Calculated properties

Within rev-vdW-DF2 on r2SCAN+rVV10 geometries, one Ar atom on free-standing monolayer 1H-WS2 with a vacancy of one W and three of its S neighbours (cut from the upper face) (remark: r2SCAN+rVV10 missed its lab check on the few such cases measured; the defect has reconstructed, with an atom moved to another site; partly strain, at r2SCAN+rVV10's lattice constant) is found to have a relative energy of the membrane-crossing TS (free gas + sheet = 0) of 3.89 eV, an activation energy Ea for passing through the sheet, starting from the upper-side physisorption well of 4.04 eV and an activation energy Ea from the in-pore minimum to the highest point of the crossing path of 4.03 eV.

one HF molecule on defect-free suspended single-layer InSe was studied in rev-vdW-DF2 on r2SCAN+rVV10 geometries (remark: r2SCAN+rVV10 missed its lab check on the few such cases measured; bonds of the sheet break open; the molecule splits and forms again on the way; partly strain, at r2SCAN+rVV10's lattice constant), where its relative energy of the membrane-crossing TS (free gas + sheet = 0) equals 1.45 eV and its Ea for membrane permeation (from the physisorbed state) equals 1.60 eV.